Q: What does HSE06 hybrid DFT give for a (10-10)-oriented surface of intermetallic Y4PdZn2Al [R-3m] (4.3 Å film)?
A: The work function φ is 3.1 eV.

Task: estimate the DFT (PBEsol) result for a (110)-oriented surface of YIrGe (yttrium iridium germanide) [Pnma] (7.2 Å film).
Answer: work function φ 3.8 eV

Q: What does HSEsol give for the (110) surface of ZrTa2Nb3 [P4/mmm] (9.3 Å film)?
A: The work function φ is 4.6 eV.

Q: What does SCAN+rVV10 give for the (010) surface of Zr2RhAu6 [C2/m] (7.7 Å film)?
A: The work function φ is 4.7 eV.

Q: What does HSE06 hybrid DFT give for a (11-20)-oriented surface of NiBiTe (nickel bismuth telluride) [P3m1] (8.0 Å film)?
A: The work function φ is 4.6 eV.

Task: estimate the TASK result for a (100)-oriented surface of intermetallic La2Au2Ga [P4/mbm] (11.8 Å film).
Answer: work function φ 2.2 eV

Task: estimate the r2SCAN meta-GGA result for a (10-10)-oriented surface of intermetallic ScPtNiGa [P63mc] (10.8 Å film).
Answer: work function φ 3.8 eV

Task: estimate the DFT (PBEsol) result for the (110) surface of NbVCo2 [P4/mmm] (3.9 Å film).
Answer: work function φ 4.3 eV

Q: What does DFT (PBEsol) give for a (101)-oriented surface of CaRuB (calcium ruthenium boride) [P4/nmm] (10.6 Å film)?
A: The work function φ is 3.9 eV.

Task: estimate the r2SCAN meta-GGA result for a (110)-oriented surface of intermetallic Mg4Pt5Cu [P4/mmm] (8.3 Å film).
Answer: work function φ 4.3 eV

Task: estimate the r2SCAN meta-GGA result for a (110)-oriented surface of intermetallic Hf2Au3Cu [P4mm] (7.4 Å film).
Answer: work function φ 4.4 eV

Q: What does DFT-LDA give for a (100)-oriented surface of rutile O2V (4.5 Å film)?
A: The work function φ is 5.9 eV.
In the lab, O2V (P21/c) shows a work function of 4.81 eV.